First-principles data

| Formula | Symmetry | Method | Remark | Bulk modulus [GPa] |
|---|---|---|---|---|
| MgRhCoSi | F-43m | MACE-MPA-0 (machine-learned potential) | - | 176 |
| Ni4Pd | I4/mmm | PET-OMat-S (machine-learned potential) | - | 193 |
| W4Fe6V6ZrHf7 | R3m | MACE-MPA-0 (machine-learned potential) | - | 168 |
| PtNb4 | C2/m | SevenNet-0 (machine-learned potential) | - | 173 |
| Al3B2P4As | Cm | PBEsol | - | 103 |
| Mn2CsFrBr6 | P-6m2 | r2SCAN | not the ground state | 15 |
| AlCu2PtSc4 | R-3m | PBEsol | - | 103 |
| Zn5Pd | P-62m | PET-OMAD-S (machine-learned potential) | - | 109 |
| Al4La3Ge2 | C2/m | PET-OMat-S (machine-learned potential) | - | 67 |
| Ta2LiNaS4 | P-3m1 | PBEsol | - | 89 |
| Ti3Nb2Al2 | R-3m | PBEsol | - | 135 |
| Zn3MgSe3Te | R3m | PBEsol | - | 55 |